Calculated properties

Calculations on a Cu dopant on a Fe site in WFeCo2 [#123] (site fraction 1/8) with MS-PBEl yield a mean density of states in a window of roughly ±0.4 eV centred on E_F of 0.670 states/eV per atom.
With DFT-r2SCAN, we obtain for CdGa6N2P5 [#44] (short dopant–dopant distance) (remark: doubtful) a total spin moment per cell of 0.000 μB and a pair binding energy (negative = bound) of -0.626 eV.
With r2SCAN+rVV10, we obtain for an I dopant on a Te site in Mo2SSe2Te [#156] (site fraction 1/4) an a of 3.325 Å, a lattice constant c of 13.14 Å, an average of the 3 shortest interatomic distances from the doping site of 2.762 Å and a volume change per atom of -0.502 %.
Calculations on RbCuH2 [#227] with DFT-PBEsol yield a volume per atom of 14.4 Å³/atom.
With r2SCAN+rVV10, we obtain for a 2D form of ZrTeS4 [#10] (layer count 3) (remark: doubtful) a directionally averaged hole effective mass (harmonic mean) of 0.178 m₀.
With DFT-PBEsol, we obtain for a Li dopant on a Ru site in B2 ruthenium monosilicide (site fraction 1/16) a mean density of states in a window of roughly ±0.4 eV centred on E_F of 0.206 states/eV per atom.
With DFT-PBEsol, we obtain for a (1 0 0) slab of WMnNi2 [#139] (slab thickness = 3.5 Å) a mean density of states in a window of roughly ±0.2 eV centred on E_F of 1.056 states/eV per atom, a spin polarization near the Fermi level of -1.95 % and a largest single-site spin moment (m_max) of 3.478 μB.
With DFT-r2SCAN, we obtain for Ag substituting for Rh in TiRh3 [Pm-3m] (1 in 24) an energy of substitution of 1.16 eV.
With DFT-r2SCAN, we obtain for MnGaAlO4 [#63] (remark: not the ground state) a calculated largest E_g near the Fermi energy of 1.022 eV and a calculated energy gap between occupied and unoccupied states of 1.022 eV.
Calculations on a (0 1 0) slab of HfIrAl2 [#63] (slab thickness = 4.8 Å) with DFT-r2SCAN yield a mean density of states in a window of roughly ±0.2 eV centred on E_F of 0.903 states/eV per atom.
Calculations on a (010)-oriented slab of KLi2Sb (≈14-Å-thick layer, indices in the ordered crystal's lattice basis) with DFT-PBEsol yield an ionization energy of 3.03 eV.
With PBEsol+D3(BJ), we obtain for a neutral vacant Br site (site 1 of 2) in K2SrSnBr6 [#146] (30 atoms per supercell, pure elements as reference) (remark: doubtful: it includes the strain energy of another functional's geometry) a formation enthalpy of 3.99 eV.